Q: What does HSE06 on r2SCAN geometries give for an O atom (bonded to 2 In and 1 Ga; 3.43 Å from the defect) at an O vacancy holding one H (charge -1; as H on metal; the missing O was bonded to 1 In and 3 Zn; nearest metals Zn at 1.7 Å, Zn at 1.9 Å, In at 2.0 Å, Zn at 2.1 Å and Zn at 3.3 Å) in a-InGaZnO (In:Ga:Zn = 3:1:2) (remark: such values missed their lab check; a learned potential made the glass; it may ionize in a larger cell; metals trap two of the electrons, and in HSE06 such forms are almost never as stable as charge +1)?
A: The electric quadrupole coupling constant C_Q of the O-17 nucleus is 4.80 MHz.

Q: What does r2SCAN give for an H atom (of a hydroxyl; nearest O at 1.027 and 1.52 Å; its O has Ga at 1.84 Å (which has 4 O), Ga at 1.89 Å (5 O)) at interstitial H (charge +1; as a hydroxyl; nearest metals Ga at 2.3 Å, Ga at 2.5 Å, In at 2.8 Å, Ga at 2.8 Å and In at 3.3 Å) in amorphous In-Ga oxide (In:Ga = 1:5) (remark: such values missed their lab check, which had only other elements; a learned potential made the glass; includes a lasting rearrangement of the glass)?
A: The ²H quadrupolar coupling constant (C_Q) is 0.140 MHz and the η (EFG) is 0.20.

Task: estimate the LAK ΔSCF on r2SCAN geometries result for a Ga atom (with a share of the trapped electrons; neighbours O at 1.88, 1.93 and 1.96 Å; nearest metal Zn at 2.65 Å; 1.74 Å from the defect) at an O vacancy holding one H (charge -1; as H on metal; the missing O was bonded to 1 In, 1 Ga and 1 Zn; nearest metals Zn at 1.7 Å, Ga at 1.7 Å, In at 2.3 Å, In at 2.8 Å and Zn at 3.2 Å) in a-InGaZnO (In:Ga:Zn = 2:1:3) (remark: not checked against measurements; a learned potential made the glass; it may ionize in a larger cell; metals trap two of the electrons, and in HSE06 such forms are almost never as stable as charge +1; without the cell's charged background, about 0.2 eV higher per unit of positive charge).
Answer: ΔBE(Ga 2p) relative to the Ga mean in the defect-free film -0.91 eV

Task: estimate the rev-vdW-DF2//r2SCAN+rVV10 result for the reaction Si-O-H* + InMe3 → Si-O-InMe2* + CH4 (next cycle's ligand exchange; following O-H* + SiCl4 → O-SiCl3* + HCl and then O-SiCl3* + H2O → O-SiCl2(OH)* + HCl and then O-SiCl2(OH)* + H2O → O-SiCl(OH)2* + HCl and then O-SiCl(OH)2* + H2O → O-Si(OH)3* + HCl; the grafted Si is bonded to one O of the surface) on hydroxylated α-cristobalite SiO₂(101) (single silanols, 4.9 OH/nm²) (1.63 nm² cell) (remark: not checked against measurements).
Answer: E(pre-reaction complex) − E(surface) − E(gas-phase reactant) -0.75 eV, ΔE_rxn (separated reactants → separated products) -1.47 eV, reaction energy from separated reactants to separated products at the most favorable site found -1.73 eV, ΔE_rxn from separated reactants to products still adsorbed on the surface -1.60 eV and ΔE_des (gaseous product) 0.12 eV

Q: What does rev-vdW-DF2 give for Cp ligand loss from Al(N(CH₃)₂)(Cp)* to give Al(N(CH₃)₂)* and adsorbed Cp on Al/Ru-terminated RuAl(110) (remark: this method missed its lab check; an adsorbate's ring lies on the surface, and has nearly left its metal)?
A: The activation barrier relative to the adsorbed reactant is 0.41 eV.

Q: What does RPBE on rescaled r2SCAN geometries give for a freestanding 0.68 nm (112) film of tetragonal NbAs (niobium arsenide) in I4₁md, No. 109 (6 atomic layers, unlike faces with the top one Nb-terminated, with 3.2 H atoms/nm² adsorbed in an ordered layer on the top face) (remark: not checked against measurements)?
A: The hydrogen adsorption energy ΔE_ads per adatom (referenced to ½ H₂, negative if favorable, without zero-point correction) is -0.74 eV.

Q: What does r2SCAN give for an O atom (bonded to 1 In and 2 Ga; 2.28 Å from the defect) at interstitial H (charge -1; as a hydroxyl; nearest metals In at 2.5 Å, In at 2.6 Å, In at 2.7 Å, Ga at 2.8 Å and Ga at 3.1 Å) in In-Ga-O in the amorphous phase (In:Ga at. ratio 2:1) (remark: such values missed their lab check; a learned potential made the glass; metals trap two of the electrons, and in HSE06 such forms are almost never as stable as charge +1; includes a lasting rearrangement of the glass)?
A: The electric quadrupole coupling constant C_Q of the O-17 nucleus is 5.52 MHz and the η (EFG) is 0.29.

Task: estimate the optB88-vdW//rev-vdW-DF2 result for the CH₃CH₂CH₂C* → CH₃CH₂CHC* + H* step on the (001) face of Al/Cu-terminated η2-CuAl, indexed with b < c < a (remark: the same calculation in rev-vdW-DF2 missed its lab check).
Answer: activation barrier relative to the adsorbed reactant 1.12 eV

Q: What does r2SCAN on HSE06 geometries give for the complex formed by the O vacancy and Hf-site W in HfZrO₄ (hafnium zirconium oxide) in Pc, No. 7 (polar orthorhombic phase, Hf and Zr in alternate (001) planes, charge +1, spin 1/2, on the O site with 2 Hf and 2 Zr at a mean 2.19 Å, about C1 symmetry, nucleus: Hf with 7 O at 2.04 to 2.24 Å, 3.5 Å from the atom with the most spin) (remark: hardly checked against measurements for such a metal; the isotropic part lacks core polarization)?
A: The ¹⁷⁷Hf Fermi contact hyperfine interaction is 16.5 MHz and the axial part (A∥ − A_iso)/2 of the ¹⁷⁷Hf hyperfine tensor is 0.73 MHz.

Q: What does HSE06 at r2SCAN's lattice give for a P antisite on the In site in zinc blende InP (charge 0, C3v symmetry)?
A: The ⟨d(P–P)⟩ over 3 P neighbors of the defect P (64-site cell, single k-point) is 2.258 Å.

Q: What does PBEsol on HSE06 geometries give for Al-site Na in alpha-Al₂O₃ (charge +1, spin 3/2, about C3 symmetry, nucleus: Al with 6 O at 1.83 to 2.00 Å, 1.86 Å from the atom with the most spin, mean of 3 alike) (remark: the ground state is unsure)?
A: The net spin within the atom's Voronoi cell is -0.003 electrons.

Task: estimate the r2SCAN result for an O atom (neighbours Ga at 1.86 Å (which has 4 O), In at 2.18 Å (5 O), In at 2.41 Å (5 O), In at 2.42 Å (6 O); 2.45 Å from the defect) at interstitial H (charge -1; as H on metal; nearest metals In at 1.9 Å, In at 2.1 Å, Ga at 2.3 Å, Ga at 2.6 Å and In at 2.8 Å) in a-InGaZnO (In:Ga:Zn = 10:1:1) (remark: not checked against measurements; a learned potential made the glass; usually not the lowest form at this charge; without the cell's charged background, about 0.2 eV higher per unit of positive charge; with the core hole its sign may differ).
Answer: initial-state O 1s core-level binding energy shift relative to the O average in the defect-free film 0.43 eV and initial-state O 1s core-level binding energy shift relative to the same atom in the defect-free structure 0.62 eV

Q: What does r2SCAN give for a Ga atom (bonded to 4 O; to 5 O without the defect; 2.72 Å from the defect) at interstitial H (charge -1; as a hydroxyl; nearest metals Ga at 2.3 Å, Zn at 2.5 Å, Ga at 2.7 Å, Zn at 2.8 Å and Ga at 2.9 Å) in Ga-Zn-O in the amorphous phase (Ga:Zn at. ratio 2:1) (remark: not checked against measurements; a learned potential made the glass; metals trap two of the electrons; without the cell's charged background, about 0.2 eV higher per unit of positive charge; with the core hole its sign may differ)?
A: The initial-state Ga 1s core-level binding energy shift relative to the Ga average in the defect-free film is 0.17 eV and the initial-state Ga 1s core-level binding energy shift relative to the same atom in the defect-free structure is 0.35 eV.

Q: What does r2SCAN give for cleavage through a sheet of In on Si sites in the (111) plane of CoSi2 in Fm-3m (fluorite-type structure, 2.05 In per nm² or 1 per 4 primitive cells of the plane, neutral cell, cut between atomic planes 1.53 Å apart, with Si outermost on both sides, with In on the relaxed surface after cleaving)?
A: The work function (of the face with In) is 4.66 eV.

Q: What does r2SCAN+rVV10 on rev-vdW-DF2 geometries give for an ordered monolayer of the sulfonic acid C10H5F17O3S (R-SO3H → RSO3* + ½ H2, R = 1H,1H,2H,2H-perfluorodecyl) on clean TiN(100) (2.8 molecules per nm², 1 per cell) (remark: not checked against measurements)?
A: The grafting energy per molecule from the vapour onto the ungrafted surface (favourable when negative) is -3.84 eV and the WF of the uncoated surface is 2.79 eV.

Task: estimate the HSE06-D3(BJ)//r2SCAN+rVV10 with a CCSD(T) cluster correction result for the etch step (*Si)2(*SiH)Si• + HBr(g) → (*Si)2(*SiH)SiBr + H(g) (the dangling bond taking Br from HBr) on (100) silicon with a 2×1 dimer reconstruction and every dimer atom singly H-terminated (1.18 nm² cell) (remark: not checked against measurements).
Answer: E_ads = E(surface + reactant) − E(surface) − E(reactant) -0.12 eV, ΔE (separated reactants → separated products) 0.21 eV, E(adsorbed products) − E(separated reactants) 0.26 eV and E_des of the gaseous product -0.05 eV

Task: estimate the PBE0-D3(BJ)/SMD//B3LYP-D4 with 12 explicit outer waters result for the aqueous equilibrium [Zn(H2O)6]²⁺ + C6H15NO3 ⇌ [Zn(C6H15NO3)(H2O)2]²⁺ + 4 H2O (ligand, in any protonation state: triethanolamine) (remark: the same calculation in ωB97M-V/SMD missed its lab check; the method's mean absolute error on like measurements is 3.3 log units).
Answer: lg K for complex formation at 25 °C 8.8

Q: What does ωB97X-D3(BJ) give for the gas-phase abstraction MoH2(EtCp)2 + OH → MoH2(cyclo[C(CH2CH2)CHCHCHCH])(EtCp) + H2O?
A: The first reactant's reacting C–H bond length is 1.10 Å, the C–H Mayer bond order in the first reactant (reacting bond) is 0.97, the Hirshfeld partial charge on the Mo atom of the first reactant is 0.35 e and the Hirshfeld partial charge on C at the reaction center of the first reactant is -0.12 e.

Q: What does harmonic transition-state theory on optB88-vdW//rev-vdW-DF2 give for SiCl₄(ads) → SiCl₃(ads) + Cl(ads) on Mo₃Si(110) (Si termination, C precoverage 8.9 nm⁻²) (1.35 nm² cell) (remark: the same calculation in rev-vdW-DF2 missed its lab check on clean surfaces' barriers; the surface itself rearranges; an adsorbed state may be short-lived; may include a further rebuilding of the surface; a lower path may have been missed)?
A: The log10(k_rev/s⁻¹) at 300 °C, per site at unit coverages is -3.1.

Task: estimate the DD-PBE0 on HSE06 geometries result for the complex formed by O-site F and O-site C in cubic In₂O₃ (charge 0, spin 1/2, about C1 symmetry, nucleus: C with 4 In at 2.11 to 2.33 Å, part of the defect and with the most spin) (remark: this charge is never the stable one).
Answer: carbon-13 contact hyperfine coupling 40.8 MHz, dipolar ¹³C hyperfine coupling constant T (A∥ = a_iso + 2T) 55.3 MHz and net spin within the atom's Voronoi cell 0.683 electrons

Q: What does DD-PBE0 on HSE06 geometries give for Ga on As's site next to Ga on As's site in zinc-blende GaAs in F-43m (charge +1, spin 1/2, about Cs symmetry, nucleus: As with 4 Ga at 2.45 to 2.47 Å, 3.39 Å from the atom with the most spin, mean of 2 alike) (remark: the ground state is unsure; the isotropic part lacks core polarization)?
A: The A_iso(⁷⁵As) is 44.8 MHz and the b(⁷⁵As) (anisotropic hf term, A∥ = a + 2b) is 21.1 MHz.

Q: What does r2SCAN on r2SCAN+rVV10 geometries give for a wurtzite ZnO (101̄0) slab model (space group P63mc, 6 cation layers, no substrate) (2×1 cell, bare, doped with 2 N for O and 1 O vacancy per 34 Å² cell, dopants in the outermost cation layer) (remark: the same calculation in r2SCAN+rVV10 missed its lab check; unsure, as the film's gap is nearly or fully closed in r2SCAN+rVV10 with the dopants in the middle)?
A: The energy of segregation from the center of the slab (negative if exothermic) is -0.789 eV per N.

Q: What does transition-state theory on RPBE-D3(0) on r2SCAN+rVV10 geometries give for one Cl atom on free-standing monolayer h-BN with a four-atom hole (one N and its three neighbours) whose 6 rim atoms each carry one H (remark: not checked against measurements; the atom probably desorbs more easily than it passes; rough, by a factor of ten or more; no tunnelling)?
A: The decadic logarithm of the rate coefficient in s⁻¹ for surmounting the through-sheet barrier from the landing site at 25 °C is -9.6 and the decadic logarithm of the rate coefficient in s⁻¹ for surmounting the through-sheet barrier from the landing site at 400 °C is 2.2.

Q: What does PBEsol give for a 2-atom Pt cluster on β-Si3N4(10-10) with 4.5 NH2 and 4.5 NH per nm² (lowest form found, unreacted with the surface) (remark: the same calculation in r2SCAN+rVV10 missed its lab check; may include a change of the surface itself; a lower flat form between the capping groups may have been missed; the program warned about an electronic state)?
A: The E_b/n relative to isolated gas-phase atoms (positive = bound) is 3.58 eV.